Computed values

formula & case & method & remark & result \\
\hline
CH$_3$CH(O)CH$_2$N(CH$_2$)CH$_2$* → CH$_3$CH(O)CH$_2$NCH$_2$* + CH$_2$* reaction on nickel-terminated δ-Ni$_2$Si(100) (axes b < a < c) & - & r²SCAN+rVV10//rev-vdW-DF2 & not checked against measurements & ΔE$_{rxn}$ (species adsorbed separately) 0.16 eV \\
lead-doped ZrO$_2$ in the polar Pca2_1 phase, Pb on 6.25% of cation sites with compensating V_O on 3.12% of O sites & mechanically free, single Zr$_{30}$Pb$_2$O$_{62}$ SQS, monodomain, long axis as 1, polarization as 3, sign of P taken from the fluorite reference & LDA & not checked against measurements & piezoelectric stress constant e33 -1.64 C/m2; piezoelectric stress constant e31 -1.24 C/m2; piezoelectric stress constant e32 -1.95 C/m2; piezoelectric stress constant e15 -0.14 C/m2; piezoelectric stress constant e24 0.71 C/m2 \\
self-trapped holes (peroxide, charge state +2) in amorphous Ga-Zn-O (Ga:Zn = 1:5) & within a few Å of an O site at E$_V$, original Zn–O bond distances 1.89/1.90/1.92 Å, E$_F$ = E$_C$, relative to the defect-free film & HSE06 & a learned potential made the glass; not checked against measurements, and a related check on crystals missed; one site in one model & ΔE$_f$ (charge +2) 3.83 eV \\
CHF$_3$ adsorbed at the bare (111) facet of Cu$_2$O & molecular adsorption, coverage 0.81 nm⁻² & r²SCAN+rVV10 & the surface is metastable, as it has a lower form & total Bader charge summed over the adsorbate atoms, net of nuclear charge -0.04 e; shift in the local vacuum level above the surface upon adsorption -0.04 eV \\
the gas-phase ion-pair formation e⁻ + Mo(NtBu)2(NMe2)2 → Mo(NtBu)2(NMe2)⁺ + NMe2⁻ + e⁻ & - & B2GP-PLYP-D3(BJ)//ωB97X-D3(BJ) & not checked against measurements & thermochemical onset at 0 K 8.93 eV \\
gaseous InH2(NEtMe) & name: (ethylmethylamido)dihydridoindium & r²SCAN-D4//ωB97X-D3(BJ) & not checked against measurements & vertical ionization energy 7.65 eV; AIE 7.09 eV; adiabatic electron affinity E$_{ea}$ 0.59 eV; negative-ion vertical detachment energy 1.23 eV \\
gas-phase ion-pair formation e⁻ + SbH2(OEt) → SbH2⁻ + OEt⁺ (rearranged) + e⁻ & - & B2GP-PLYP-D3(BJ)//ωB97X-D3(BJ) & not checked against measurements & thermochemical onset at 0 K 7.80 eV \\
alpha-quartz silica & defect pair of boron incorporated on the silicon sublattice and nitrogen incorporated on the oxygen sublattice, charge +1, spin 1/2, about C1 symmetry, nucleus: O with 1 B at 1.33 Å and 1 Si at 1.64 Å, 2.44 Å from the atom with the most spin & r²SCAN on HSE06 geometries & - & ¹⁷O quadrupole coupling constant -5.44 MHz; N↑ − N↓ in the atom's Voronoi cell 0.027 electrons \\
aqueous [MoO(OH)$_5$]²⁻ ion & distorted O$_h$, 2S+1 = 2 & B3LYP-D4/C-PCM with no outer waters & - & largest harmonic wavenumber 3816 cm-1 \\
reaction Rh(acac)3* → Rh(CH3C(O)CHC(CH2)O)(acac)2* + H* on Rh(111) precovered with 5.1 H per nm² & 1.57 nm² cell, acac: acetylacetonate & optB88-vdW//rev-vdW-DF2 & the same calculation in rev-vdW-DF2 missed its lab check on clean surfaces' barriers & reaction barrier measured from the adsorbed reactant 0.55 eV; transition-state energy relative to that on the clean surface, both referenced to the gas phase 0.14 eV \\
pair of neutral Rb and Pd atoms in vacuum & energies in the center-of-mass system, classical scattering by the repulsive branch of the lowest state identified & scalar-relativistic LDA & not checked against measurements & momentum-transfer cross section at 100 eV 4.60 Å²; momentum-transfer cross section at 300 eV 3.01 Å²; momentum-transfer cross section at 1000 eV 1.71 Å²; momentum-transfer cross section at 3000 eV 0.895 Å² \\
yttrium-doped Al$_{0.67}$Sc$_{0.33}$N, hexagonal BN-like polymorph with planarity enforced, 12.5% cation-site doping & σ = 0, single SQS configuration, Al$_{26}$Sc$_{16}$Y$_6$N$_{48}$ & r²SCAN+rVV10 & not checked against measurements & energy difference from the wurtzite phase, E − E$_{wurtzite}$ 92.8 meV per formula unit \\